Simulation summary

Within PBEsol, Pt2Mo-type Ni<sub>2</sub>Mo (space group Immm, No. 71) is found to have a volumetric mass density of 9.94 g/cm³, an energy relative to competing phases of 2 meV/atom and a N(E<sub>F</sub>) of 0.72 per eV per atom.
The (0001) surface of rhombohedral Th2Fe7 (space group R-3m) was studied in RPBE, where its hydrogen adsorption energy calculated with the RPBE functional equals -0.52 eV, its OH adsorption energy using the revised PBE functional of Hammer, Hansen and Nørskov equals -1.41 eV and its relative adsorption energy E<sub>ad</sub>(H) − E<sub>ad</sub>(OH) at the RPBE level equals 0.90 eV.
Within r²SCAN, GaY<sub>6</sub>Si<sub>2</sub> (space group Immm, No. 71) is found to have a B<sub>0</sub> of 63 GPa.
Within revTPSS, Hf<sub>6</sub>ScN<sub>8</sub> (space group Fm-3m, No. 225) is found to have a formation energy per atom of -1.80 eV per atom.
Within HSE06, Ge4Se3S (space group Pmn21) is found to have a total magnetic moment per atom of 0.00 μB/atom.
the Ru<sub>7</sub>Co(0001) surface (space group P-6m2, No. 187) was studied in r²SCAN (remark: on the CoRu3 side of (0001), next to Co and Ru), where its energy barrier for N<sub>2</sub> dissociation from the molecularly adsorbed state (r²SCAN) equals 1.43 eV, its N<sub>2</sub> dissociation barrier starting from the gas-phase molecule at the r2SCAN level equals 0.71 eV, its dissociative chemisorption energy of N<sub>2</sub> with fragments on neighbouring sites at the r²SCAN level equals -0.17 eV and its transition-state energy E<sub>TS</sub> for dissociative adsorption of N<sub>2</sub> (r²SCAN) equals 0.714 eV.
Within r²SCAN, GaO (space group Pbca, No. 61) is found to have a V/N of 14.3 Å³/atom.
Within r²SCAN, the pyrite-type CdO<sub>2</sub>(100) surface is found to have an E<sub>surf</sub> of 0.69 J/m2.
Within r²SCAN, the CrB-type TaB(001) surface is found to have an E<sub>surf</sub> of 3.61 J/m2.
Ho<sub>2</sub>O<sub>2</sub>Se (space group P-3m1, No. 164) was studied in r²SCAN, where its energy separation to the next conduction band at the CBM equals 2.57 eV, its minimum energy spacing between the highest and second-highest valence bands near the band edge equals 0.00 eV, its smallest principal effective mass of holes equals 0.52 m₀, its hole effective mass in the heaviest direction equals 4.53 m₀, its energy separation between the VBM and the opposite-spin valence band edge equals 0.00 eV and its separation ΔE between the top valence band and the next lower band at the hole band edge equals 0.00 eV.
Within r2SCAN with the RPA's correction, a neutral O vacancy in Ba2CuScO4 (space group P4/mmm) is found to have an O vacancy formation energy with RPA correction of 4.99 eV.
Within r2SCAN+rVV10, the (10-10) facet of sudburyite (PdSb) is found to have an E<sub>surf</sub> of 0.98 J/m2.